Simulation summary

PBEsol predicts that GaN (wurtzite), Sc content 16.7% of cation sites ((0001) growth plane, +2% biaxial strain, one quasi-random Ga40Sc8N48 simulation cell, free of domain walls) (remark: not checked against measurements) has a piezoelectric constant e33 of 1.64 C/m², a piezoelectric constant e31 of -0.33 C/m², a piezoelectric constant e15 of -0.17 C/m² and a piezoelectric constant e31,f of a clamped film of -0.99 C/m².
r²SCAN-D4//ωB97X-D3(BJ) predicts that the SiClI + H⁻ channel of DEA to gaseous SiHClI (remark: not checked against measurements) has a thermochemical threshold energy at 0 K of 1.57 eV.
r2SCAN gives a freestanding 0.49-nm-thick (11-20)-oriented thin film of MoP (P-6m2, hexagonal) (thickness of 3 atomic planes) (remark: this method missed its lab check on elements' work functions) a work function of 4.80 eV.
PBE0-D3(BJ) on r²SCAN+rVV10 geometries predicts that one He atom in Si40O40N18C10H14 model of amorphous SiOCN with 11 at.% hydrogen (one cell's bottleneck, ring composition 9 Si, 1 C, 3 N, 5 O, center 2.14 Å from the nearest unperturbed host atom, shortest guest–host distance 2.19 Å (He–H)) (remark: not checked against measurements; the glass is a bond-switching model) has a barrier to permeation (highest point of the easiest path through the glass, relative to the free gas) of 0.25 eV and a barrier to diffusion (highest point of the easiest path through the glass, relative to the lowest site) of 0.30 eV.
HSE06 predicts that an interstitial H atom neighboring an interstitial F atom in monoclinic HfO2 (P21/c, monoclinic) (charge +1, spin 1/2, about C1 symmetry, nucleus: O with 3 Hf at 2.07 to 2.16 Å and 1 O at 2.23 Å, 2.23 Å from the atom with the most spin) has an isotropic ¹⁷O hyperfine coupling a of -54.2 MHz, an axial ¹⁷O hyperfine coupling b (A∥ = a + 2b) of -34.5 MHz, a quadrupole coupling eQVzz/h of ¹⁷O of -3.00 MHz, a field-gradient asymmetry η of 0.65, a net spin on the atom (in its Voronoi cell) of 0.203 electrons and a net s spin on the atom (in its PAW sphere) of 0.008 electrons.
r²SCAN ΔSCF on r²SCAN+rVV10 geometries gives a C atom (bonded to 3 H and Al) of intact adsorbed AlMe2(OiPr) on bare Ir(111) (coverage 0.98 per nm²) (remark: its lab check passed, but had no case like this; partly dissociated, with a bond stretched by over 18%) a core-level C 1s binding energy (from the Fermi level, calibrated to one measured line) of 283.07 eV.
PBEsol (partly with r²SCAN force constants) + T-matrix and Boltzmann transport gives a Cu-for-In substitution in cubic In2O3 (indium site of point symmetry S6, charge-neutral, total spin moment 2 μB per defect, defect density 1e20 cm⁻³) (remark: the same calculation in r2SCAN missed its lab check; leaves out scattering by the defect's spin or reorientation) a lattice thermal conductivity at 300 K (with only the defect's mass change) of 12.5 W/(m K) and a lattice thermal conductivity at 300 K (with only the defect's force-constant change) of 12.4 W/(m K).
r²SCAN-D4//ωB97X-D3(BJ) predicts that the gas-phase dissociative electron attachment e⁻ + HOCO → CO2 + H⁻ (parent molecule: hydroxyformyl radical) (remark: not checked against measurements) has a thermochemical threshold energy at 0 K of -0.68 eV.
r²SCAN+rVV10 predicts that one He atom on free-standing graphene with a Stone-Wales defect (in the physisorbed state) has a distance from the sheet's mid-plane of 2.86 Å, a lateral distance from the defect's centre of 1.72 Å, a Bader charge of He of 0.00 e, a shortest distance from the guest He to the sheet's C of 3.31 Å, a largest displacement of an atom of the sheet of 0.01 Å and a net spin moment of 0.00 μB.
r2SCAN gives a Te-for-Si substitution in FeSi-type RuSi (P213, cubic) a unpaired electrons (charge +2) of 0.0, a unpaired electrons (charge +1) of 1, a unpaired electrons (charge 0) of 0.0 and a local moment on the Te atom (charge +1, in its PAW sphere) of 0.00 μB.
ωB97M-V//ωB97X-D3(BJ) predicts that the gas-phase dissociative ionization e⁻ + CF2=CFCH=CH2 → C2F3 + C2H3⁺ + 2 e⁻ (parent molecule: 1,1,2-trifluoro-1,3-butadiene) has a thermochemical threshold energy at 0 K of 13.82 eV.
PBEsol predicts that tetragonal P42/nmc ZrO2 with Ti substituting 12.5% of the cations (on a (111) polar-phase template at -2% epitaxial strain, in its own energetically favored orientation, one Zr28Ti4O64 quasirandom configuration) (remark: the same calculation in r2SCAN+rVV10 missed its lab check; the tetragonal cell is distorted, and is tetragonal only on average) has a mean static permittivity (at fixed strain) of 50.3, a static permittivity normal to the film (at fixed strain, with its fourfold axis at about 55° to the film's normal) of 52.7, a lowest principal static permittivity (at fixed strain) of 21.6, a middle principal static permittivity (at fixed strain) of 55.3 and a highest principal static permittivity (at fixed strain) of 74.0.
HSE06 gives one N atom replacing one O atom in amorphous In-Ga-Zn oxide (In:Ga:Zn atomic ratio 2:2:1) (O site originally coordinated by Ga (1.93 Å), two In (2.09 and 2.15 Å) and Zn (2.15 Å)) (remark: a learned potential made the glass; not checked against measurements, and a related check on crystals missed; a single hole may be bound too weakly; one site in one model) a transition level below conduction band (+1/0) of 0.84 eV, a transition level below conduction band (0/-1) of 0.76 eV, a transition level above valence band (+1/0) of 1.65 eV and a transition level above valence band (0/-1) of 1.73 eV.
r²SCAN on r²SCAN+rVV10 geometries predicts that one Xe atom in a-SiN:H with 20 at.% H (Si44N62H26 model) (remark: not checked against measurements; the glass is a bond-switching model; in some cells counted from a lower form of the glass) has a barrier to diffusion (highest point of the easiest path through the glass, relative to the lowest site, median over 5 cells) of 4.62 eV.
rev-vdW-DF2 on r²SCAN+rVV10 geometries gives Ti adatom on free-standing monovacancy graphene (one C atom missing) (remark: the same calculation in r2SCAN+rVV10 missed its lab check) a binding energy (at its deepest site, against the free atom, positive if bound) of 8.11 eV, an energy relative to the free atom (at the transition state for passing through) of -4.35 eV, an energy relative to an adatom on the pristine sheet (at its deepest site) of -6.35 eV and an energy relative to an adatom on the pristine sheet (at the transition state for passing through) of -2.59 eV.
r²SCAN+rVV10 gives a free-standing Hf0.5Zr0.5O2 slab (parent phase: monoclinic P21/c, orientation: (011), cation layers: 8) (alternating planes of hafnium and zirconium, uptake of 2 H2O per 38 Å² cell on each face) (remark: not checked against measurements; sensitive to the arrangement of H) a mean cation Bader charge in cation layer 1 (counted from the face with the higher vacuum level) of 2.67 e, a mean cation Bader charge in cation layer 2 (counted from the face with the higher vacuum level) of 2.67 e, a mean cation Bader charge in cation layer 3 (counted from the face with the higher vacuum level) of 2.66 e, a mean cation Bader charge in cation layer 4 (counted from the face with the higher vacuum level) of 2.66 e, a mean cation Bader charge in cation layer 5 (counted from the face with the higher vacuum level) of 2.66 e and a mean cation Bader charge in cation layer 6 (counted from the face with the higher vacuum level) of 2.66 e.